Compound & Symmetry & System & Method & Remark & Total spin moment per cell [μB] & Maximum site-projected spin moment [μB] \\
\hline
stannite Cu2ZnGeSe4 & I-42m & Cr substituting for Cu, 1 in 8 & r2SCAN & doubtful: the moment doesn't fit the electron count, so bands are partly filled on this k-mesh & 4.671 & 3.960 \\